Calculations on a Zn atom (bonded to 4 O; 3.56 Å from the defect) at interstitial H (charge -1; as H on metal; nearest metals Ga at 1.7 Å, In at 2.0 Å, In at 2.4 Å, In at 3.2 Å and Ga at 3.4 Å) in a-InGaZnO4 at a low density of 4.75 g/cm³ with HSE06 on r2SCAN geometries (remark: such values missed their lab check; a learned potential made the glass; usually not the lowest form at this charge) yield a C_Q(⁶⁷Zn) of 22.3 MHz.
Calculations on N on the P site in zinc blende GaP (space group #216) (charge 0, atom: P with 4 Ga at 2.36 Å, 5.4 Å from the defect) with r2SCAN ΔSCF (remark: such values missed their lab check, which had only other elements) yield a P 2p core-level shift (CLS) referenced to the ideal bulk crystal of -0.04 eV, an initial-state contribution to the P 2p core-level shift relative to the perfect crystal of -0.04 eV and a final-state contribution to the P 2p core-level shift relative to the perfect crystal of 0.00 eV.
Calculations on the reaction Hf(NH2)4* → Hf vacancy + Hf(NH2)4(g) at a top Hf atom (originally bonded to already come out onto the surface, 6.3 Å from its site, and has 6 F) on fluorinated monoclinic HfO2(-111), with 18.3 F per nm² (in a rebuilt form of the surface, 1.31 nm² cell) with r2SCAN+rVV10 (remark: not checked against measurements; the surface has many rebuilt forms, and lower ones may exist; the surface is metastable, as it has a lower form) yield an E_des of the etch product of 4.51 eV.
With r2SCAN-D4//ωB97X-D3(BJ), we obtain for the post-reaction complex in the gas-phase reaction of SiCl3(CH2CH2CH3) with Si(NH2)3 to give SiCl2(CH2CH2CH3) and SiCl(NH2)3 (doublet; second reactant: a molecular model of a K centre, which is a threefold Si with an unpaired electron; surface modeled: silicon nitride) (remark: not checked against measurements) an enthalpy relative to the separated reactants at 298 K of -55.1 kJ/mol.
Calculations on vapor-phase BCl3 addition to MoOF4 producing Mo(BCl2O)ClF4 with ωB97X-D3(BJ) yield a Δ_rS(298 K, 1 bar) of -141.0 J/(mol K) and a ΔZPVE from reactants to products of 4.4 kJ/mol.
Calculations on Nb(CH3O)4* → Nb(CH3O)3* + CH3O* on Si-terminated NbSi2(10-12) with rev-vdW-DF2 (remark: this method missed its lab check; no saddle was found on the path) yield a top of the proposed energy profile, referenced to the adsorbed reactant of 0.02 eV.
Calculations on the gas-phase dissociation Mo(NtBu)2Br → Mo(NtBu)2 + Br with r2SCAN-D4//ωB97X-D3(BJ) (remark: not checked against measurements; a ground state's spin is unsure) yield a bond dissociation energy at 0 K of 4.24 eV.
With PBE0-D3(BJ), we obtain for the gas-phase reaction Si(NMe2)3(OEt) → SiH(NMe2)3 + MeCHO a transition-state imaginary wavenumber (magnitude) of 410 1/cm, a R_TS(C-H) for bond breaking of 1.399 Å, a R_TS(Si-O) for bond breaking of 2.267 Å and a d(Si-H) of the forming bond in the transition state of 1.625 Å.